Simulation summary

Hf3 N5 Zr2 (Immm), under biaxial strain of +2% in the (100) plane
functional: r2SCAN
a: 3.168 Å
lattice parameter b: 4.634 Å
c: 16.39 Å
density ρ: 10.88 g cm⁻³
average nearest-neighbor distance: 2.263 Å
minimum first-shell coordination distance d_min of N: 2.241 Å

Ge7 Ni7 Pd1 Si1 (Pm), under biaxial strain of +0.8% in the (001) plane
functional: PBE
a: 5.426 Å
lattice parameter b: 3.536 Å
c: 11.70 Å
density ρ: 7.798 g cm⁻³
average nearest-neighbor distance: 2.369 Å
minimum first-shell coordination distance d_min of Ni: 2.296 Å

Hf2SSe2Te (P3m1)
functional: PBE+D3(BJ)
a: 3.710 Å
c: 12.34 Å
density ρ: 7.612 g cm⁻³
average nearest-neighbor distance: 2.658 Å
minimum first-shell coordination distance d_min of Te: 2.875 Å
longest Te–neighbour distance in the first coordination sphere: 2.875 Å

Cu7 In3 (C2)
functional: PBE
a: 9.348 Å
lattice parameter b: 4.801 Å
c: 7.311 Å
density ρ: 8.723 g cm⁻³
average nearest-neighbor distance: 2.652 Å
conventional unit-cell parameter β: 113.7 deg

Ge1 O6 Si2 (C222), +2% uniaxial strain parallel to [100]
functional: PBE
a: 5.301 Å
lattice parameter b: 9.112 Å
c: 5.661 Å
density ρ: 2.730 g cm⁻³
average nearest-neighbor distance: 1.651 Å
average transverse strain: -0.709 %

Ni3 O8 Pb1 Te1 (Fdd2)
functional: PBE+U
a: 5.182 Å
lattice parameter b: 10.05 Å
c: 27.07 Å

As1 Ga1 In1 Sb1 (Pmm2)
functional: PBE
a: 4.359 Å
lattice parameter b: 4.392 Å
c: 6.233 Å
density ρ: 5.304 g cm⁻³
average nearest-neighbor distance: 2.626 Å

Co8 Nb1 Ti1 W2 (P3m1), under biaxial strain of +0.75% in the (11-20) plane
functional: PBEsol
a: 4.664 Å
c: 7.614 Å
density ρ: 11.42 g cm⁻³
average nearest-neighbor distance: 2.431 Å
minimum first-shell coordination distance d_min of Ti: 2.690 Å
longest Ti–neighbour distance in the first coordination sphere: 2.874 Å